{"compound": "wet-etch step in which aqueous HF2⁻ cleaves the Si-Si dimer bond of Si(OH)-Si on the H-capped nine-atom Si(100) cage representing silicon", "system": "3 added explicit waters, c(etchant) = 1 mol/L, along the associative path", "method": "ωB97M-V/SMD//B3LYP-D4", "remark": "this method missed its lab check", "in vacuo electronic energy contribution to the free energy of activation at 25 °C [kJ/mol]": -112.7, "continuum solvation contribution to the Gibbs energy of activation at 25 °C [kJ/mol]": 97.6, "ZPE correction to the activation free energy at 25 °C [kJ/mol]": 6.6, "finite-temperature enthalpy correction to the Gibbs free energy barrier (without ZPVE) at 25 °C [kJ/mol]": -1.7, "entropy correction (-TΔS) to the Gibbs activation energy at 25 °C [kJ/mol]": 59.9}
{"compound": "the aqueous cleavage of the Si-N bond of Si(NH2)2(OH)-N(SiH3)2 (a cluster model of silicon nitride) by OH⁻", "system": "3 further explicit waters, etchant at 1 mol/L, associative path", "method": "ωB97M-V/SMD//B3LYP-D4", "remark": "this method missed its lab check; ωB97M-V's Si-N barriers are far below those from measured etch rates", "in vacuo electronic energy contribution to the free energy of activation at 25 °C [kJ/mol]": 38.6, "continuum solvation contribution to the Gibbs energy of activation at 25 °C [kJ/mol]": 18.2, "ZPE correction to the activation free energy at 25 °C [kJ/mol]": -2.8, "finite-temperature enthalpy correction to the Gibbs free energy barrier (without ZPVE) at 25 °C [kJ/mol]": -3.3, "entropy correction (-TΔS) to the Gibbs activation energy at 25 °C [kJ/mol]": 8.0}
{"compound": "HF-induced Ge-Ge cleavage of the SiGe model cluster GeH(SiH3)2-GeH3 in water", "system": "direct mechanism with no adduct intermediate, 3 additional explicit waters, etchant concentration 1 mol/L", "method": "ωB97M-V/SMD//B3LYP-D4", "remark": "this method missed its lab check; ωB97M-V's barriers for Ge and SiGe are far above those from measured etch rates", "in vacuo electronic energy contribution to the free energy of activation at 25 °C [kJ/mol]": 151.7, "continuum solvation contribution to the Gibbs energy of activation at 25 °C [kJ/mol]": -23.1, "ZPE correction to the activation free energy at 25 °C [kJ/mol]": -7.6, "finite-temperature enthalpy correction to the Gibbs free energy barrier (without ZPVE) at 25 °C [kJ/mol]": 2.2, "entropy correction (-TΔS) to the Gibbs activation energy at 25 °C [kJ/mol]": 47.1}
{"compound": "cleavage of the Al–O bond by HBr in water for the Al(OH)2(H2O)-OAl(OH)2(H2O) cluster model of Al2O3", "system": "direct reaction with 1 M pre-associated etchant without forming an adduct, 3 extra explicit solvent waters", "method": "ωB97M-V/SMD//B3LYP-D4", "remark": "this method missed its lab check; the metal has fewer neighbors than in many solids, so may react far more easily than its film; the metal may hold too few waters; ωB97M-V's barriers on metals are below measured ones; forms with a further bridge, which can be much lower, were left out", "in vacuo electronic energy contribution to the free energy of activation at 25 °C [kJ/mol]": 53.4, "continuum solvation contribution to the Gibbs energy of activation at 25 °C [kJ/mol]": -2.6, "ZPE correction to the activation free energy at 25 °C [kJ/mol]": -2.1, "finite-temperature enthalpy correction to the Gibbs free energy barrier (without ZPVE) at 25 °C [kJ/mol]": -0.3, "entropy correction (-TΔS) to the Gibbs activation energy at 25 °C [kJ/mol]": 1.3}
{"compound": "Si-N bond breaking by OH⁻(aq) in SiBN modeled as a Si(OH)3-NHBH2 cluster", "system": "3 added explicit waters, c(etchant) = 1 mol/L, along the associative path", "method": "ωB97M-V/SMD//B3LYP-D4", "remark": "this method missed its lab check; ωB97M-V's Si-N barriers are far below those from measured etch rates", "in vacuo electronic energy contribution to the free energy of activation at 25 °C [kJ/mol]": 28.1, "continuum solvation contribution to the Gibbs energy of activation at 25 °C [kJ/mol]": 37.6, "ZPE correction to the activation free energy at 25 °C [kJ/mol]": 0.0, "finite-temperature enthalpy correction to the Gibbs free energy barrier (without ZPVE) at 25 °C [kJ/mol]": -2.6, "entropy correction (-TΔS) to the Gibbs activation energy at 25 °C [kJ/mol]": 5.7}
{"compound": "the aqueous cleavage of the Si-N bond of Si(OH)3-NH2 (a cluster model of silicon nitride) by two HF", "system": "3 further explicit waters, etchant at 1 mol/L, its parts already together, associative path", "method": "ωB97M-V/SMD//B3LYP-D4", "remark": "this method missed its lab check; ωB97M-V's Si-N barriers are far below those from measured etch rates", "in vacuo electronic energy contribution to the free energy of activation at 25 °C [kJ/mol]": 42.7, "continuum solvation contribution to the Gibbs energy of activation at 25 °C [kJ/mol]": -7.1, "ZPE correction to the activation free energy at 25 °C [kJ/mol]": -14.5, "finite-temperature enthalpy correction to the Gibbs free energy barrier (without ZPVE) at 25 °C [kJ/mol]": 3.9, "entropy correction (-TΔS) to the Gibbs activation energy at 25 °C [kJ/mol]": -8.7}
{"compound": "the aqueous cleavage of the Si-H bond of Si(OSiH3)3-H (a cluster model of silicon's native oxide) by HCl", "system": "3 further explicit waters, etchant at 1 mol/L, its parts already together, direct path with no adduct", "method": "ωB97M-V/SMD//B3LYP-D4", "remark": "this method missed its lab check", "in vacuo electronic energy contribution to the free energy of activation at 25 °C [kJ/mol]": 21.9, "continuum solvation contribution to the Gibbs energy of activation at 25 °C [kJ/mol]": 54.6, "ZPE correction to the activation free energy at 25 °C [kJ/mol]": 0.1, "finite-temperature enthalpy correction to the Gibbs free energy barrier (without ZPVE) at 25 °C [kJ/mol]": 1.5, "entropy correction (-TΔS) to the Gibbs activation energy at 25 °C [kJ/mol]": 54.5}
{"compound": "aqueous-phase Si–N bond cleavage by H2O, assisted by H3PO4, at the Si(OH)2-NH linkage of the ring Si(OH)2NH(SiH2NH)2 (cluster model of silicon nitride)", "system": "3 added explicit waters, c(etchant) = 1 mol/L, along the associative path", "method": "ωB97M-V/SMD//B3LYP-D4", "remark": "this method missed its lab check; ωB97M-V's Si-N barriers are far below those from measured etch rates", "in vacuo electronic energy contribution to the free energy of activation at 25 °C [kJ/mol]": 4.5, "continuum solvation contribution to the Gibbs energy of activation at 25 °C [kJ/mol]": -33.0, "ZPE correction to the activation free energy at 25 °C [kJ/mol]": 13.3, "finite-temperature enthalpy correction to the Gibbs free energy barrier (without ZPVE) at 25 °C [kJ/mol]": 0.1, "entropy correction (-TΔS) to the Gibbs activation energy at 25 °C [kJ/mol]": 55.3}
{"compound": "aqueous-phase silicon–nitrogen bond hydrolysis assisted by H3PO4 in silicon nitride modeled as the Si(NH2)2(OH)-NH2 cluster", "system": "3 added explicit waters, c(etchant) = 1 mol/L, along the associative path", "method": "ωB97M-V/SMD//B3LYP-D4", "remark": "this method missed its lab check; ωB97M-V's Si-N barriers are far below those from measured etch rates", "in vacuo electronic energy contribution to the free energy of activation at 25 °C [kJ/mol]": -14.8, "continuum solvation contribution to the Gibbs energy of activation at 25 °C [kJ/mol]": 59.8, "ZPE correction to the activation free energy at 25 °C [kJ/mol]": -10.0, "finite-temperature enthalpy correction to the Gibbs free energy barrier (without ZPVE) at 25 °C [kJ/mol]": 0.8, "entropy correction (-TΔS) to the Gibbs activation energy at 25 °C [kJ/mol]": -2.9}
{"compound": "reaction in water of the OH⁻ anion with the silicon nitride model compound Si(NH2)3-N(SiH3)2 to break the Si–N bond", "system": "3 added explicit waters, c(etchant) = 1 mol/L, along the associative path", "method": "ωB97M-V/SMD//B3LYP-D4", "remark": "this method missed its lab check; ωB97M-V's Si-N barriers are far below those from measured etch rates", "in vacuo electronic energy contribution to the free energy of activation at 25 °C [kJ/mol]": -60.8, "continuum solvation contribution to the Gibbs energy of activation at 25 °C [kJ/mol]": 52.7, "ZPE correction to the activation free energy at 25 °C [kJ/mol]": 12.0, "finite-temperature enthalpy correction to the Gibbs free energy barrier (without ZPVE) at 25 °C [kJ/mol]": -2.6, "entropy correction (-TΔS) to the Gibbs activation energy at 25 °C [kJ/mol]": 59.5}
{"compound": "Si(NH2)3-NHSiF3 + H2O reaction in aqueous solution (Si–N cleavage, silicon nitride cluster model)", "system": "3 additional explicit water molecules, pure water, associative mechanism", "method": "ωB97M-V/SMD//B3LYP-D4", "remark": "this method missed its lab check; probably overstates the barrier, as another protonated group would leave first; ωB97M-V's Si-N barriers are far below those from measured etch rates", "in vacuo electronic energy contribution to the free energy of activation at 25 °C [kJ/mol]": 25.5, "continuum solvation contribution to the Gibbs energy of activation at 25 °C [kJ/mol]": 60.8, "ZPE correction to the activation free energy at 25 °C [kJ/mol]": -3.5, "finite-temperature enthalpy correction to the Gibbs free energy barrier (without ZPVE) at 25 °C [kJ/mol]": -5.6, "entropy correction (-TΔS) to the Gibbs activation energy at 25 °C [kJ/mol]": 13.6}
{"compound": "cleavage of the Si–O bond by HCl in water for the SiF3-OSiH3 cluster model of SiO2", "system": "1 M pre-complexed etchant, +3 explicit H2O, associative route", "method": "ωB97M-V/SMD//B3LYP-D4", "remark": "this method missed its lab check", "in vacuo electronic energy contribution to the free energy of activation at 25 °C [kJ/mol]": 89.1, "continuum solvation contribution to the Gibbs energy of activation at 25 °C [kJ/mol]": -73.7, "ZPE correction to the activation free energy at 25 °C [kJ/mol]": 6.3, "finite-temperature enthalpy correction to the Gibbs free energy barrier (without ZPVE) at 25 °C [kJ/mol]": 0.3, "entropy correction (-TΔS) to the Gibbs activation energy at 25 °C [kJ/mol]": 53.0}
{"compound": "aqueous cleavage of the Si-O bond of Si(OH)2-O in the ring Si(OH)2O(Si(OH)2O) (a cluster model of strained SiO2) by HF", "system": "3 added explicit waters, c(etchant) = 1 mol/L, along the associative path", "method": "ωB97M-V/SMD//B3LYP-D4", "remark": "this method missed its lab check", "in vacuo electronic energy contribution to the free energy of activation at 25 °C [kJ/mol]": -29.3, "continuum solvation contribution to the Gibbs energy of activation at 25 °C [kJ/mol]": -6.4, "ZPE correction to the activation free energy at 25 °C [kJ/mol]": 6.7, "finite-temperature enthalpy correction to the Gibbs free energy barrier (without ZPVE) at 25 °C [kJ/mol]": -2.6, "entropy correction (-TΔS) to the Gibbs activation energy at 25 °C [kJ/mol]": 56.7}
{"compound": "breaking of the silicon-silicon bond in Si(OH)F2-SiH3 (a molecular model of silicon) by the HF2⁻ ion in water", "system": "3 added explicit waters, c(etchant) = 1 mol/L, along the associative path", "method": "ωB97M-V/SMD//B3LYP-D4", "remark": "this method missed its lab check", "in vacuo electronic energy contribution to the free energy of activation at 25 °C [kJ/mol]": 91.9, "continuum solvation contribution to the Gibbs energy of activation at 25 °C [kJ/mol]": -23.8, "ZPE correction to the activation free energy at 25 °C [kJ/mol]": -6.8, "finite-temperature enthalpy correction to the Gibbs free energy barrier (without ZPVE) at 25 °C [kJ/mol]": -1.9, "entropy correction (-TΔS) to the Gibbs activation energy at 25 °C [kJ/mol]": 2.7}
{"compound": "the aqueous cleavage of the B-F bond of [B(OH)F2-F]⁻ by OH⁻", "system": "3 further explicit waters, etchant at 1 mol/L, dissociative path", "method": "ωB97M-V/SMD//B3LYP-D4", "remark": "this method missed its lab check; continuum solvation is poor at so high a charge", "in vacuo electronic energy contribution to the free energy of activation at 25 °C [kJ/mol]": 281.4, "continuum solvation contribution to the Gibbs energy of activation at 25 °C [kJ/mol]": -266.6, "ZPE correction to the activation free energy at 25 °C [kJ/mol]": 14.7, "finite-temperature enthalpy correction to the Gibbs free energy barrier (without ZPVE) at 25 °C [kJ/mol]": -2.9, "entropy correction (-TΔS) to the Gibbs activation energy at 25 °C [kJ/mol]": 56.8}
{"compound": "aqueous cleavage of the Si-O bond of Si(OSiH3)2F-OSiH3 (a cluster model of SiO2) by water (helped by NH4⁺)", "system": "3 added explicit waters, c(etchant) = 1 mol/L, along the associative path", "method": "ωB97M-V/SMD//B3LYP-D4", "remark": "this method missed its lab check", "in vacuo electronic energy contribution to the free energy of activation at 25 °C [kJ/mol]": 41.1, "continuum solvation contribution to the Gibbs energy of activation at 25 °C [kJ/mol]": -57.9, "ZPE correction to the activation free energy at 25 °C [kJ/mol]": 16.5, "finite-temperature enthalpy correction to the Gibbs free energy barrier (without ZPVE) at 25 °C [kJ/mol]": -7.4, "entropy correction (-TΔS) to the Gibbs activation energy at 25 °C [kJ/mol]": 74.1}
{"compound": "cleavage of the Sn–O bond by HCl in water for the Sn(OH)3-OSn(OH)3 cluster model of SnO2", "system": "3 additional explicit water molecules, 1 M preassociated etchant, incoming ligand binds to the metal first", "method": "ωB97M-V/SMD//B3LYP-D4", "remark": "this method missed its lab check; the metal has fewer neighbors than in many solids, so may react far more easily than its film; the metal may hold too few waters; ωB97M-V's barriers on metals are below measured ones; forms with a further bridge, which can be much lower, were left out", "in vacuo electronic energy contribution to the free energy of activation at 25 °C [kJ/mol]": 17.9, "continuum solvation contribution to the Gibbs energy of activation at 25 °C [kJ/mol]": 23.8, "ZPE correction to the activation free energy at 25 °C [kJ/mol]": 1.9, "finite-temperature enthalpy correction to the Gibbs free energy barrier (without ZPVE) at 25 °C [kJ/mol]": -2.7, "entropy correction (-TΔS) to the Gibbs activation energy at 25 °C [kJ/mol]": 5.5}
{"compound": "aqueous Si–H oxidation of SiH3-H with peracetic acid as the oxidant", "system": "microsolvated by 3 additional waters, 1 mol/L etchant, concerted oxidation", "method": "ωB97M-V/SMD//B3LYP-D4", "remark": "this method missed its lab check", "in vacuo electronic energy contribution to the free energy of activation at 25 °C [kJ/mol]": 111.8, "continuum solvation contribution to the Gibbs energy of activation at 25 °C [kJ/mol]": -19.9, "ZPE correction to the activation free energy at 25 °C [kJ/mol]": 2.3, "finite-temperature enthalpy correction to the Gibbs free energy barrier (without ZPVE) at 25 °C [kJ/mol]": -2.7, "entropy correction (-TΔS) to the Gibbs activation energy at 25 °C [kJ/mol]": 45.4}
{"compound": "the aqueous oxidation of the Si-Si bond of SiH2(OH)-Si(OH)3 (a cluster model of silicon) by peracetic acid", "system": "3 further explicit waters, etchant at 1 mol/L, multistep oxidation", "method": "ωB97M-V/SMD//B3LYP-D4", "remark": "this method missed its lab check", "in vacuo electronic energy contribution to the free energy of activation at 25 °C [kJ/mol]": 4.7, "continuum solvation contribution to the Gibbs energy of activation at 25 °C [kJ/mol]": -4.3, "ZPE correction to the activation free energy at 25 °C [kJ/mol]": 12.8, "finite-temperature enthalpy correction to the Gibbs free energy barrier (without ZPVE) at 25 °C [kJ/mol]": -6.5, "entropy correction (-TΔS) to the Gibbs activation energy at 25 °C [kJ/mol]": 68.3}
{"compound": "the aqueous cleavage of the Si-N bond of Si(OSiH3)2(OH)-NHSiH3 (a cluster model of silicon oxynitride) by acid hydrolysis with H3O⁺", "system": "3 further explicit waters, etchant at 1 mol/L, associative path", "method": "ωB97M-V/SMD//B3LYP-D4", "remark": "this method missed its lab check; ωB97M-V's Si-N barriers are far below those from measured etch rates", "in vacuo electronic energy contribution to the free energy of activation at 25 °C [kJ/mol]": -93.5, "continuum solvation contribution to the Gibbs energy of activation at 25 °C [kJ/mol]": 60.8, "ZPE correction to the activation free energy at 25 °C [kJ/mol]": 18.8, "finite-temperature enthalpy correction to the Gibbs free energy barrier (without ZPVE) at 25 °C [kJ/mol]": -4.6, "entropy correction (-TΔS) to the Gibbs activation energy at 25 °C [kJ/mol]": 66.1}
{"compound": "Si–H oxidation in Si(GeH3)F2–H (SiGe model cluster) by HO2⁻(aq)", "system": "3 additional explicit water molecules, 1 M etchant, stepwise oxidation", "method": "ωB97M-V/SMD//B3LYP-D4", "remark": "this method missed its lab check; probably too high, as this functional overestimates saddles with a long O-O bond", "in vacuo electronic energy contribution to the free energy of activation at 25 °C [kJ/mol]": 81.5, "continuum solvation contribution to the Gibbs energy of activation at 25 °C [kJ/mol]": 1.3, "ZPE correction to the activation free energy at 25 °C [kJ/mol]": -8.4, "finite-temperature enthalpy correction to the Gibbs free energy barrier (without ZPVE) at 25 °C [kJ/mol]": -0.4, "entropy correction (-TΔS) to the Gibbs activation energy at 25 °C [kJ/mol]": 1.8}
{"compound": "aqueous oxidation of the Si-Si bond of SiF-Si under the dimer of a nine-atom cage cut from Si(100) and capped with H (a cluster model of silicon) by peracetic acid", "system": "3 additional explicit water molecules, 1 M etchant, stepwise oxidation", "method": "ωB97M-V/SMD//B3LYP-D4", "remark": "this method missed its lab check", "in vacuo electronic energy contribution to the free energy of activation at 25 °C [kJ/mol]": 65.6, "continuum solvation contribution to the Gibbs energy of activation at 25 °C [kJ/mol]": -46.7, "ZPE correction to the activation free energy at 25 °C [kJ/mol]": -0.1, "finite-temperature enthalpy correction to the Gibbs free energy barrier (without ZPVE) at 25 °C [kJ/mol]": 1.2, "entropy correction (-TΔS) to the Gibbs activation energy at 25 °C [kJ/mol]": 54.1}
{"compound": "the aqueous cleavage of the Si-H bond of Si(GeH3)2F-H (a cluster model of SiGe) by water", "system": "3 further explicit waters, in pure water, associative path", "method": "ωB97M-V/SMD//B3LYP-D4", "remark": "this method missed its lab check", "in vacuo electronic energy contribution to the free energy of activation at 25 °C [kJ/mol]": 59.8, "continuum solvation contribution to the Gibbs energy of activation at 25 °C [kJ/mol]": -17.3, "ZPE correction to the activation free energy at 25 °C [kJ/mol]": -7.7, "finite-temperature enthalpy correction to the Gibbs free energy barrier (without ZPVE) at 25 °C [kJ/mol]": -0.4, "entropy correction (-TΔS) to the Gibbs activation energy at 25 °C [kJ/mol]": 45.1}
{"compound": "aqueous-phase HF attack cleaving the Ti–N linkage of the Ti(OH)3-NH2 cluster representing an oxidized titanium nitride surface", "system": "3 additional explicit water molecules, 1 M etchant, pathway in which the metal first binds the incoming group", "method": "ωB97M-V/SMD//B3LYP-D4", "remark": "this method missed its lab check; the metal has fewer neighbors than in many solids, so may react far more easily than its film; the metal may hold too few waters; ωB97M-V's barriers on metals are below measured ones", "in vacuo electronic energy contribution to the free energy of activation at 25 °C [kJ/mol]": 7.1, "continuum solvation contribution to the Gibbs energy of activation at 25 °C [kJ/mol]": 39.2, "ZPE correction to the activation free energy at 25 °C [kJ/mol]": -10.9, "finite-temperature enthalpy correction to the Gibbs free energy barrier (without ZPVE) at 25 °C [kJ/mol]": 0.8, "entropy correction (-TΔS) to the Gibbs activation energy at 25 °C [kJ/mol]": -3.1}
{"compound": "B-O bond-breaking reaction in wet etching of borosilicate glass (modeled as a BF2-OSi(OH)3 cluster) by aqueous HF", "system": "3 added explicit waters, c(etchant) = 1 mol/L, along the associative path", "method": "ωB97M-V/SMD//B3LYP-D4", "remark": "this method missed its lab check; rough, as its top isn't a saddle", "in vacuo electronic energy contribution to the free energy of activation at 25 °C [kJ/mol]": 80.5, "continuum solvation contribution to the Gibbs energy of activation at 25 °C [kJ/mol]": 14.4, "ZPE correction to the activation free energy at 25 °C [kJ/mol]": -5.8, "finite-temperature enthalpy correction to the Gibbs free energy barrier (without ZPVE) at 25 °C [kJ/mol]": 4.5, "entropy correction (-TΔS) to the Gibbs activation energy at 25 °C [kJ/mol]": -10.1}
{"compound": "Si-Ge bond breaking by OH⁻(aq) in SiGe modeled as a SiH2(OH)-GeH3 cluster", "system": "3 added explicit waters, c(etchant) = 1 mol/L, along the associative path", "method": "ωB97M-V/SMD//B3LYP-D4", "remark": "this method missed its lab check; ωB97M-V's barriers for Ge and SiGe are far above those from measured etch rates", "in vacuo electronic energy contribution to the free energy of activation at 25 °C [kJ/mol]": 32.9, "continuum solvation contribution to the Gibbs energy of activation at 25 °C [kJ/mol]": 13.2, "ZPE correction to the activation free energy at 25 °C [kJ/mol]": 0.4, "finite-temperature enthalpy correction to the Gibbs free energy barrier (without ZPVE) at 25 °C [kJ/mol]": -6.7, "entropy correction (-TΔS) to the Gibbs activation energy at 25 °C [kJ/mol]": 19.4}
{"compound": "the aqueous cleavage of the Si-N bond of Si(NHSiH3)2(OH)-NHSiH3 (a cluster model of silicon nitride) by water (helped by HF)", "system": "3 further explicit waters, etchant at 1 mol/L, associative path", "method": "ωB97M-V/SMD//B3LYP-D4", "remark": "this method missed its lab check; ωB97M-V's Si-N barriers are far below those from measured etch rates", "in vacuo electronic energy contribution to the free energy of activation at 25 °C [kJ/mol]": 31.0, "continuum solvation contribution to the Gibbs energy of activation at 25 °C [kJ/mol]": -46.0, "ZPE correction to the activation free energy at 25 °C [kJ/mol]": 17.3, "finite-temperature enthalpy correction to the Gibbs free energy barrier (without ZPVE) at 25 °C [kJ/mol]": -2.2, "entropy correction (-TΔS) to the Gibbs activation energy at 25 °C [kJ/mol]": 61.3}
{"compound": "the aqueous oxidation of the Si-Si bond of SiH2(OH)-SiH2OH (a cluster model of silicon) by H2O2", "system": "3 further explicit waters, etchant at 1 mol/L, multistep oxidation", "method": "ωB97M-V/SMD//B3LYP-D4", "remark": "this method missed its lab check", "in vacuo electronic energy contribution to the free energy of activation at 25 °C [kJ/mol]": 9.5, "continuum solvation contribution to the Gibbs energy of activation at 25 °C [kJ/mol]": 29.8, "ZPE correction to the activation free energy at 25 °C [kJ/mol]": 1.6, "finite-temperature enthalpy correction to the Gibbs free energy barrier (without ZPVE) at 25 °C [kJ/mol]": 1.7, "entropy correction (-TΔS) to the Gibbs activation energy at 25 °C [kJ/mol]": 45.9}
{"compound": "Si–H oxidation in Si(SiH3)2F–H (Si cluster model) by H2O2(aq)", "system": "3 additional explicit water molecules, 1 M etchant, stepwise oxidation", "method": "ωB97M-V/SMD//B3LYP-D4", "remark": "this method missed its lab check", "in vacuo electronic energy contribution to the free energy of activation at 25 °C [kJ/mol]": 30.2, "continuum solvation contribution to the Gibbs energy of activation at 25 °C [kJ/mol]": 27.7, "ZPE correction to the activation free energy at 25 °C [kJ/mol]": -2.2, "finite-temperature enthalpy correction to the Gibbs free energy barrier (without ZPVE) at 25 °C [kJ/mol]": 1.4, "entropy correction (-TΔS) to the Gibbs activation energy at 25 °C [kJ/mol]": 48.1}
{"compound": "aqueous cleavage of the Si-N bond of Si(NH2)2-NH in the ring Si(NH2)2NH(SiH2NH)2 (a cluster model of silicon nitride) by HF with H3O⁺", "system": "1 M pre-complexed etchant, +3 explicit H2O, associative route", "method": "ωB97M-V/SMD//B3LYP-D4", "remark": "this method missed its lab check; probably overstates the barrier, as another protonated group would leave first; another path, with a much lower barrier, may be taken instead; ωB97M-V's Si-N barriers are far below those from measured etch rates", "in vacuo electronic energy contribution to the free energy of activation at 25 °C [kJ/mol]": 97.0, "continuum solvation contribution to the Gibbs energy of activation at 25 °C [kJ/mol]": -63.6, "ZPE correction to the activation free energy at 25 °C [kJ/mol]": -12.8, "finite-temperature enthalpy correction to the Gibbs free energy barrier (without ZPVE) at 25 °C [kJ/mol]": -4.2, "entropy correction (-TΔS) to the Gibbs activation energy at 25 °C [kJ/mol]": 9.1}
{"compound": "Si–N bond rupture upon HF attack on the silicon nitride model compound Si(NH2)3-NHSi(NH2)3 in aqueous media", "system": "3 added explicit waters, c(etchant) = 1 mol/L, along the associative path", "method": "ωB97M-V/SMD//B3LYP-D4", "remark": "this method missed its lab check; probably overstates the barrier, as another protonated group would leave first; ωB97M-V's Si-N barriers are far below those from measured etch rates", "in vacuo electronic energy contribution to the free energy of activation at 25 °C [kJ/mol]": 57.7, "continuum solvation contribution to the Gibbs energy of activation at 25 °C [kJ/mol]": 10.1, "ZPE correction to the activation free energy at 25 °C [kJ/mol]": -13.9, "finite-temperature enthalpy correction to the Gibbs free energy barrier (without ZPVE) at 25 °C [kJ/mol]": -0.1, "entropy correction (-TΔS) to the Gibbs activation energy at 25 °C [kJ/mol]": -0.3}
{"compound": "the aqueous cleavage of the Si-Ge bond of Si(OSiH3)2(GeH3)-GeH3 (a cluster model of SiGe under its native oxide) by HF", "system": "3 further explicit waters, etchant at 1 mol/L, associative path", "method": "ωB97M-V/SMD//B3LYP-D4", "remark": "this method missed its lab check; ωB97M-V's barriers for Ge and SiGe are far above those from measured etch rates", "in vacuo electronic energy contribution to the free energy of activation at 25 °C [kJ/mol]": 74.8, "continuum solvation contribution to the Gibbs energy of activation at 25 °C [kJ/mol]": -73.0, "ZPE correction to the activation free energy at 25 °C [kJ/mol]": 5.5, "finite-temperature enthalpy correction to the Gibbs free energy barrier (without ZPVE) at 25 °C [kJ/mol]": -1.8, "entropy correction (-TΔS) to the Gibbs activation energy at 25 °C [kJ/mol]": 59.7}